Computed values

When BeZn2S3 (beryllium zinc sulfide) in Imm2, No. 44 (at 6 GPa) is calculated with HSE06+BSE, the refractive index n at 589 nm with electron-hole interaction is 2.606.

We ran LDA on Fe2Co in P-3m1 and found that its near-Fermi-level density of states (DOS, window half-width ≈ 0.2 eV) is 0.601 states/eV per atom, its spin polarisation in the vicinity of the Fermi level is -21.15 % and its max. atomic spin moment ms is 2.609 Bohr magnetons.

We ran rSCAN on the Hf-Co-Ag-Au compound Hf2Co4AgAu in I4/mmm, No. 139 (remark: doubtful: it includes the strain energy of another functional's geometry) and found that its ΔH_mix relative to HfCo2Au (P4/mmm) and HfCo2Ag (P4/mmm) is -0.499 meV per atom.

We ran revPBE0 on SrCaBi2O6 (strontium calcium bismuth oxide) in R3, No. 146 (-2.25% biaxial strain in the (10-10) plane) and found that its mean atomic volume is 15 Å³/atom.

When the Au-Cu compound Au2Cu3 in I4/mmm, No. 139 (at 3 GPa) is calculated with r²SCAN, the lowest optical-branch frequency at the BZ center (negative for an imaginary mode) is 82.44 cm-1.

We ran PBEsol on In2GaAl3Sb6 (indium gallium aluminum antimonide) in P-4m2, No. 115 and found that its bulk modulus B0 is 50 GPa.

We ran SevenNet-l3i5 (machine-learned potential) on GaAl4N5 in I-4 and found that its bulk modulus B0 is 193 GPa.

We ran RPA@r²SCAN on the Nb-V-Ir compound NbV5Ir2 in P-4m2, No. 115 and found that its ΔH_mix relative to Nb3Ir (Pm-3n) and V3Ir (Pm-3n) is 37.25 meV per atom.

We ran PET-OMat-S (machine-learned potential) on Zn3Mg3Se4Te2 in P3m1, No. 156 and found that its C44 is 15.15 GPa, its isotropic Poisson ratio (VRH) is 0.319, its longitudinal wave speed cL in a polycrystal is 4.035 km s⁻¹, its speed of sound (shear waves, polycrystal) is 2.081 km s⁻¹ and its θD from elastic constants is 230.2 K.

When PdPt in C2/m is calculated with r²SCAN, the mass density is 16.61 g/cm3, the mean distance to the closest neighbouring atom is 2.752 Å, the lattice parameter along the a axis is 9.186 Å, the b is 2.766 Å, the c is 4.818 Å and the cell angle beta (conventional cell) is 100.1 degrees.

When ScGa2AlN4 (scandium gallium aluminum nitride) in P2/m, No. 10 is calculated with TM, the computed band gap is 1.4 eV.

When the Ca-Cu-In compound CaCu2In in P4/mmm, No. 123 is calculated with LDA, the near-Fermi-level density of states (DOS, window half-width ≈ 0.2 eV) is 0.391 states/eV per atom and the average Fermi velocity is 7.444 10⁵ m/s.

We ran sX-LDA on Ca2MgNBi in P4/mmm and found that its computed band gap is 0.0 eV.

We ran RPA@r²SCAN on the Ag-Ni-Cu compound Ag2NiCu in P4/mmm, No. 123 and found that its heat of formation is 0.2 eV/atom.

We ran MS-B86bl on Mn2PtGe (manganese platinum germanide) in P4/mmm, No. 123 and found that its mean atomic volume is 14 Å³/atom.

We ran r²SCAN-L on HgAg2GeS3Te in Cm, No. 8 and found that its mean atomic volume is 25 Å³/atom.